Simulation summary

crystal & functional & remark & binding energy of the free neutral atom to the sheet (positive if bound) [eV] \\
\hline
interstitial C inside the layer in free-standing monolayer 1T-PtSe2 & rev-vdW-DF2 & the same atoms are lower as another defect; not checked against measurements & 4.10 \\
single O adatom on 4% biaxially tensile-strained freestanding monolayer 2H-WS$_2$ & HSE06 & not checked against measurements & 3.01 \\
free-standing 2H-WSe$_2$ monolayer with an adsorbed Sn atom & HSE06 & not checked against measurements & 0.61 \\
intralayer C interstitial in free-standing monolayer 2H-MoTe$_2$ & r²SCAN+rVV10 & not checked against measurements & 4.98 \\
Cu adatom on freestanding monolayer 1T-HfS$_2$ & rev-vdW-DF2 & depends on the cell's size; not checked against measurements & 2.58 \\
free-standing 2H-MoSe$_2$ monolayer with an adsorbed Pd atom & r²SCAN+rVV10 & not checked against measurements & 2.49 \\
Cu_i (within the layer) in free-standing single-layer InSe & rev-vdW-DF2 & depends on the cell's size; the same atoms are lower as another defect; its spin or shape changed in this method; not checked against measurements & 2.13 \\
single H atom adsorbed on suspended single-layer black phosphorus & r²SCAN+rVV10 & not checked against measurements & 1.37 \\
free-standing 2H-MoS$_2$ monolayer with an adsorbed Mo atom & HSE06 & the same atoms are lower as another defect; not checked against measurements & 0.64 \\